Calculated properties

| Crystal | Symmetry | Theory | Net magnetic moment [μB per atom] |
|---|---|---|---|
| BaNi<sub>9</sub>P<sub>5</sub> | #194 | r2SCAN meta-GGA | 0.00 |
| K<sub>2</sub>AgTaO<sub>4</sub> | #123 | r2SCAN meta-GGA | 0.00 |
| LiAgI<sub>2</sub> | #122 | r2SCAN+rVV10 | 0.00 |
| K<sub>2</sub>NiTe<sub>4</sub> | #87 | r2SCAN+rVV10 | 0.00 |